TiCu₂Li₂S₄ (001) surface [I4̄2m, #121], 11.2 Å thick by HISS => ionization potential 4.81 eV
HgZnS2, (100) film, about 10 Å thick (on the ordered crystal's own axes), with Te for the outermost S by PBEsol+D3 => ionization potential 5.43 eV
AlCoCl₆ [C2, #5], 2D sheet, 1L by rVV10 => ionization potential 7.10 eV
AlInAsSb (112̄0) surface [R3m, #160], 4.3 Å thick by HSE06 hybrid DFT => ionization potential 5.56 eV